Within r2SCAN, an O atom (neighbours Zn at 2.05 Å (which has 4 O), In at 2.08 Å (5 O), In at 2.12 Å (5 O), In at 2.23 Å (5 O); 4.55 Å from the defect) at an O vacancy holding one H (charge 0; as H on metal; the missing O was bonded to 1 In, 2 Ga and 1 Zn; nearest metals Ga at 1.8 Å, Zn at 2.1 Å, In at 2.3 Å, Ga at 2.4 Å and In at 3.3 Å) in amorphous-phase InGaZnO4 (remark: a learned potential made the glass; it may ionize in a larger cell; this form is never the stable one in HSE06) is found to have a s-like net spin within the atom's PAW radius of 0.010 electrons and a p-projected spin density integrated over the atomic PAW sphere of 0.049 electrons.